DFT results

We ran optPBE-vdW on triclinic Cu8Zn2GaGe in P-1 (remark: doubtful: it includes the strain energy of another functional's geometry) and found that its ΔH_mix relative to Cu4ZnGa (C2/m) and Cu4ZnGe (C2/m) is 1.151 meV/atom.